At the r2SCAN meta-GGA level, interfacial N at coincident Rh(111)/TiN(001) (areal solute density 1/1.00 nm⁻², commensurate 16:11 surface cells, θ = 4.3°, ε(TiN) = 2.4%, -0.8%) (remark: not checked against measurements; an idealized interface, with no sites tried inside the TiN) shows a segregation energy from interstitial solution in bulk rhodium to the energetically most favourable site (negative if bound) of -0.94 eV.
At the r2SCAN meta-GGA level, fcc Rh Σ3(111)[1-10] symmetrical tilt grain boundary with B solute (area per solute atom of 0.75 nm²) (remark: this method missed its lab check) shows a segregation energy from interstitial solution in bulk rhodium to the energetically most favourable site (negative if bound) of 0.01 eV.
At the r2SCAN meta-GGA level, C at the coincidence interface of Rh(111) with N-terminated WC-type TaN(0001) (substituting for Rh 0.3 Å from the interface plane, one solute atom per 1.00 nm², matched at 16:13 surface cells, rotated by 13.9°, TaN strained by 1.5% and 1.5%) (remark: not checked against measurements; an idealized interface, with no sites tried inside the TaN; the solute relaxes over 1 Å off that site) shows an E_seg relative to an interstitial site in bulk Rh (negative if bound) of 0.55 eV.
At the r2SCAN meta-GGA level, O at the coincidence interface of Rh(111) with bcc Ta(110) (most stable interstitial site, one solute atom per 0.75 nm², matched at 6:5 surface cells, rotated by 19.5°, Ta strained by -0.4% and -2.4%) (remark: not checked against measurements; an idealized interface, with no sites tried inside the Ta) shows an E_seg relative to an interstitial site in bulk Rh (negative if bound) of -4.64 eV.